Compound, Symmetry, Case, Theory, Remark, Result
cubic Al₂Y, Fd3̄m, "Al self-interstitial (Alᵢ), lowest-energy non-dumbbell interstitial found, in an open site", PBEsol + dilute-defect thermodynamics, not checked against measurements, effective (Arrhenius) formation energy at 300 °C (stoichiometric crystal) 3.67 eV; effective (Arrhenius) formation energy at 300 °C (0.2 at.% excess Al) 3.10 eV; effective (Arrhenius) formation energy at 300 °C (0.2 at.% excess Y) 4.24 eV
cubic nickel disilicide, Fm3̄m, Si on the Ni site (Si_Ni), RPBE + dilute-defect thermodynamics, not checked against measurements; which defect holds an off-stoichiometry is unsure, effective (Arrhenius) formation energy at 300 °C (stoichiometric crystal) 0.92 eV; effective (Arrhenius) formation energy at 300 °C (0.2 at.% excess Ni) 1.86 eV; effective (Arrhenius) formation energy at 300 °C (0.2 at.% excess Si) -0.13 eV
Pd2Si, P-62m, "interstitial Pd, in an open site, not as a dumbbell, lowest such form found", PBEsol + dilute-defect thermodynamics, "not checked against measurements; the crystal distorts easily, so it may depend on the cell", effective (Arrhenius) formation energy at 300 °C (stoichiometric crystal) 0.88 eV; effective (Arrhenius) formation energy at 300 °C (0.2 at.% excess Pd) 0.29 eV; effective (Arrhenius) formation energy at 300 °C (0.2 at.% excess Si) 1.28 eV
orthorhombic Rh₂Si, Pnma, Rh on the Si site (Rh_Si), RPBE + dilute-defect thermodynamics, not checked against measurements, effective (Arrhenius) formation energy at 300 °C (stoichiometric crystal) 1.33 eV; effective (Arrhenius) formation energy at 300 °C (0.2 at.% excess Rh) 0.00 eV; effective (Arrhenius) formation energy at 300 °C (0.2 at.% excess Si) 3.87 eV
cubic ruthenium aluminide, Pm3̄m, Ru vacancy (V_Ru), RPBE + dilute-defect thermodynamics, the same calculation in r2SCAN missed its lab check on diffusion in compounds; uses lower magnetic states in which it wasn't relaxed, effective (Arrhenius) formation energy at 300 °C (stoichiometric crystal) 1.40 eV; effective (Arrhenius) formation energy at 300 °C (0.2 at.% excess Al) 0.88 eV; effective (Arrhenius) formation energy at 300 °C (0.2 at.% excess Ru) 1.93 eV
tetragonal zirconium trialuminide, I4/mmm, "Zr on the Al site (Zr_Al), D0_23 lattice, crystallographic site with 4 equivalent positions per conventional cell and site symmetry mmm.", RPBE + dilute-defect thermodynamics, not checked against measurements, effective (Arrhenius) formation energy at 300 °C (stoichiometric crystal) 2.47 eV; effective (Arrhenius) formation energy at 300 °C (0.2 at.% excess Al) 4.32 eV; effective (Arrhenius) formation energy at 300 °C (0.2 at.% excess Zr) 1.04 eV
hexagonal Al₃Y, P6₃/mmc, "Y_Al–Al_i complex, minimum-energy arrangement from the configurations searched", RPBE + dilute-defect thermodynamics, not checked against measurements, effective (Arrhenius) formation energy at 300 °C (stoichiometric crystal) 4.96 eV; effective (Arrhenius) formation energy at 300 °C (0.2 at.% excess Al) 6.04 eV; effective (Arrhenius) formation energy at 300 °C (0.2 at.% excess Y) 3.02 eV
cubic ScAl, Pm3̄m, Al vacancy (V_Al), PBEsol + dilute-defect thermodynamics, the same calculation in r2SCAN missed its lab check on diffusion in compounds, effective (Arrhenius) formation energy at 300 °C (stoichiometric crystal) 1.09 eV; effective (Arrhenius) formation energy at 300 °C (0.2 at.% excess Al) 1.59 eV; effective (Arrhenius) formation energy at 300 °C (0.2 at.% excess Sc) 0.62 eV